Simulation summary

| crystal | symmetry | system | functional | F LVM energy (lowest of 3 modes, fixed host) [meV] | F vibrational energy ħω (middle of three modes, frozen host lattice) [meV] | highest of the three localised-mode energies of fluorine (frozen host) [meV] |
|---|---|---|---|---|---|---|
| TiSi2 | Cmcm | interstitial F, another low site, F next to 1 Si and 2 Ti, 1.18 Å from the nearest ideal Si site | r²SCAN | 26 | 47 | 69 |